* tetragonal spinel CuCr$_2$O$_4$: r²SCAN+U fully quasiharmonic direction-averaged coefficient of linear thermal expansion at 300 K (r²SCAN+U) 10.7 ppm/K, fraction of the positive contribution to thermal expansion canceled by modes with negative Grüneisen parameters at 300 K (r2SCAN+U) 0.00 %